Computed values

formula & symmetry & system & method & remark & work function [eV] \\
\hline
AgGaSeTe & Cm & (010) surface, 4.0 Å film & PBEsol & doubtful: the cells may differ in a second way, such as a distortion that only some of them made, so their differences needn't come from the stated change & 4.38 \\